Computed values

Compound  Space group  Functional  Remark  ΔH_mix relative to LiBi (P4/mmm) and LiMg (P4/mmm) [meV/atom]
tetragonal Li2MgBi  P4/mmm  WC  doubtful: it includes the strain energy of another functional's geometry  -139.4